DFT results

formula; space group; method; theoretical band gap [eV]; expt.
LaAlO3; I4/mcm; PBE+D3; 3.40; LaAlO3 (amorphous): band gap 5.6 eV